First-principles data

With ωB97M-V/C-PCM//B3LYP-D4, we obtain for the aqueous cleavage of the Si-Si bond of SiH2(SiH3)-SiH3 (a cluster model of silicon) by F⁻ (4 further explicit waters, etchant at 1 mol/L, associative path) (remark: this method missed its lab check) a Gibbs energy barrier at 25 °C (largest rise from the reactants or any minimum reached first) of 104.0 kJ/mol and a log10 of the Eyring rate per bond in s⁻¹ (25 °C, 1 mol/L of etchant) of -5.4. Calculations on a vanadium atom occupying a zirconium lattice site in m-zirconia (charge -1, spin 1, about C1 symmetry, nucleus: V with 7 O at 2.02 to 2.33 Å, part of the defect and with the most spin) with HSE06 (remark: transition-metal guests' couplings missed their lab check; the orbital term is left out, and may be large) yield an isotropic ⁵¹V hyperfine coupling a of -141 MHz and an axial ⁵¹V hyperfine coupling b (A∥ = a + 2b) of 22.3 MHz. Calculations on a Zn atom (bonded to 4 O and 1 H; to 5 O without the defect; 1.77 Å from the defect) at an O vacancy holding one H (charge -1; as H on metal; the missing O was bonded to 2 In and 1 Zn; nearest metals In at 1.8 Å, In at 1.9 Å, Zn at 2.2 Å, Ga at 2.8 Å and Ga at 3.0 Å) in amorphous InGaZnO$_4$ with r2SCAN (remark: not checked against measurements; a learned potential made the glass; the structure isn't a minimum in HSE06; it may ionize in a larger cell; metals trap two of the electrons, and in HSE06 such forms are almost never as stable as charge +1; without the cell's charged background, about 0.2 eV higher per unit of positive charge; with the core hole its sign may differ) yield an initial-state Zn 1s binding-energy shift (relative to its element's mean in the defect-free film) of -0.22 eV and an initial-state Zn 1s binding-energy shift (relative to the same atom without the defect) of 0.28 eV. Calculations on Hf in P63/mmc (in shear on (0001) along [2-1-10], other stresses relaxed) with RPBE yield a true shear stress (at 19.2% shear strain) of 5.78 GPa and a true shear stress (at 21% shear strain) of 5.46 GPa. With PBEsol on HSE06 geometries, we obtain for a tellurium atom occupying an oxygen lattice site in monoclinic hafnium oxide in P2$_1$/c (charge -1, spin 1/2, on the O site with 3 Hf at a mean 2.08 Å, about C1 symmetry, nucleus: O with 4 Hf at 2.10 to 2.27 Å, 2.1 Å from the atom with the most spin) an isotropic ¹⁷O hyperfine coupling a of 2.33 MHz, an axial ¹⁷O hyperfine coupling b (A∥ = a + 2b) of -5.90 MHz, a quadrupole coupling eQVzz/h of ¹⁷O of -0.44 MHz and a net spin on the atom (in its Voronoi cell) of 0.071 electrons. Calculations on a Ga atom (bonded to 4 O at 1.83 to 1.88 Å) in amorphous Ga-Zn oxide (Ga:Zn = 2:1) (defect-free, quenched sample 7) with LAK on r2SCAN geometries (remark: such values missed their lab check; a learned potential made the glass) yield a quadrupole coupling C_Q of ⁷¹Ga of 11.2 MHz. With r2SCAN+rVV10//rev-vdW-DF2, we obtain for the reaction IrCp(CO)2* → Ir(CO)2* + (Cp)* on Ir(111) precovered with 5.6 NH per nm² (1.61 nm² cell) (remark: the same calculation in rev-vdW-DF2 missed its lab check on clean surfaces' barriers; the layer has a lower arrangement that the search missed; the barrier may be too high, as the path starts above the reactants' lowest state; counts from the reactant's rearranged layer; the top may be too high, as its layer is in a higher form than the reactant's; the search may have missed a lower arrangement of the layer; no saddle was found on the path; it binds differently on the clean surface) an energy of the proposed path's top less that on the clean surface, both relative to the gas of 3.68 eV. Calculations on a cobalt atom occupying a hafnium lattice site in zircon-type hafnium silicate (charge 0, spin 5/2, about Cs symmetry, nucleus: Hf with 8 O at 2.08 to 2.28 Å, 3.84 Å from the atom with the most spin) with DD-PBE0 on HSE06 geometries (remark: hardly checked against measurements for such a metal; the isotropic part lacks core polarization) yield an isotropic ¹⁷⁷Hf hyperfine coupling a of -3.49 MHz and an axial ¹⁷⁷Hf hyperfine coupling b (A∥ = a + 2b) of -0.08 MHz. Calculations on an O atom (bonded to 4 Zn; 3.23 Å from the defect) at an O vacancy (charge +2; the missing O was bonded to 4 Zn; nearest metals Zn at 2.0 Å, Zn at 2.1 Å, Zn at 2.3 Å, Zn at 2.5 Å and Zn at 3.5 Å) in amorphous ternary oxide containing indium and zinc in a mole ratio of 1 to 2 with LAK on r2SCAN geometries (remark: such values missed their lab check; a learned potential made the glass; includes a lasting rearrangement of the glass) yield a quadrupole coupling C_Q of ¹⁷O of -1.62 MHz. Calculations on the gas-phase silylation Ti(CH3)Cl3 + Si2Cl6 → Ti(SiCl3)(CH3)Cl2 + SiCl4 with transition-state theory with Eckart tunneling on r2SCAN-D4//ωB97X-D3(BJ) (remark: not checked against measurements) yield a log10 of the rate constant in cm³ molecule⁻¹ s⁻¹ (100 °C, high-pressure limit) of -46.5, a log10 of the rate constant in cm³ molecule⁻¹ s⁻¹ (200 °C, high-pressure limit) of -40.1, a log10 of the rate constant in cm³ molecule⁻¹ s⁻¹ (300 °C, high-pressure limit) of -35.8 and a log10 of the rate constant in cm³ molecule⁻¹ s⁻¹ (400 °C, high-pressure limit) of -32.8. With r2SCAN+rVV10 on rescaled r2SCAN geometries, we obtain for nitrogen at an interstitial site in Ta$_2$AlC in P6$_3$/mmc (under 1 bar each of NH3 and H2, if no compound forms) (remark: not checked against measurements; beyond the dilute limit, so only a formal value) a log10 of the solubility in N atoms per host atom (100 °C) of 14.8, a log10 of the solubility in N atoms per host atom (400 °C) of 8.5 and a log10 of the solubility in N atoms per host atom (800 °C) of 5.7. Calculations on Ti2AlC in P63/mmc (MAX-phase structure, in shear on (0001) along [2-1-10], other stresses relaxed) with RPBE (remark: not checked against measurements) yield an engineering shear strain at the peak stress of 14 %. With r2SCAN+rVV10, we obtain for polar orthorhombic (Pca21) Hf$_{0.5}$Zr$_{0.5}$O$_2$ with Sr on 6.25% of the cation sites and compensating vacancies on 3.12% of the O sites (clamped to the polar phase's (001) plane at 0% biaxial strain, in its own lowest orientation, one quasi-random Hf15Zr15Sr2O62 cell) an effective coordination number of O of 3.3 and a mean bond length of O of 2.134 Å. With r2SCAN+rVV10//rev-vdW-DF2, we obtain for the bond-breaking step HCHO* → CH$_2$* + O* on chlorine-precovered molybdenum (110), 8.9 Cl nm⁻² (1.12 nm² cell) (remark: the same calculation in rev-vdW-DF2 missed its lab check on clean surfaces' barriers; the layer rearranges into a higher form than its reference, and a lower one may exist) an activation barrier from the adsorbed reactant of 0.59 eV, a reverse activation barrier from the separately adsorbed products of 2.22 eV and an energy of the transition state less that on the clean surface, both relative to the gas of 1.84 eV. With r2SCAN, we obtain for a freestanding nanowire (growth direction [001], diameter 0.43 nm) of palladium monosilicide in Pnma (6 atoms per repeat, as Pd3Si3, 300 K, current along the wire) (remark: not checked against measurements; partly reconstructed from the ideal cut) a ballistic conductance (Fermi level shifted by -0.2 eV) of 0.0062 G₀, a ballistic conductance (Fermi level shifted by -0.1 eV) of 0.0001 G₀, a ballistic conductance (Fermi level shifted by +0.1 eV) of 0.0002 G₀ and a ballistic conductance (Fermi level shifted by +0.2 eV) of 0.0093 G₀. With HSE06-D3(BJ)//r2SCAN+rVV10 with a ωB97M-V cluster correction, we obtain for the etch step (*O)2SiF2 + HCl(g) + NH3(g) → (*O)SiClF2 + *OH + NH3(g) (HCl breaking the Si-O back bond, with NH3 as the proton's relay) on α-quartz SiO$_2$(0001) with a geminal silanol density of 9.7 nm⁻² (1.44 nm² cell) (remark: r2SCAN+rVV10 missed its lab check on barriers; a better way to the gas may need less; a higher saddle may lie on the way; a proton is already shared or passed in the adsorbed state; the saddle covers only a later part of the step) an overall barrier (largest rise from any state to a later one, desorption included) of 2.15 eV.